DFT results

According to r²SCAN+rVV10, an F atom (bonded to Hf of the surface) of intact adsorbed SF4 on hydroxylated monoclinic HfO2(-111), with 2.3 terminal OH and 2.3 bridging OH per nm² (coverage 0.76 per nm²) (remark: partly dissociated, with a bond stretched by over 18%; at best metastable, as a reacted form is lower) has a bond length F-Hf (to the surface) of 2.09 Å and a height above the adsorbate-free surface's top heavy atom of 0.3 Å.